Simulation summary

According to r2SCAN+rVV10, the Au_i defect in cristobalite-like GeSe2 (#122) has a minimum Au–Se interatomic distance in charge state +1 of 2.58 Å.
At the r2SCAN+rVV10 level, the Au_i defect in 2H-MoSe2 shows a minimum Au–Se interatomic distance in charge state +1 of 2.32 Å and a minimum Au–Se interatomic distance in charge state 0 of 2.63 Å.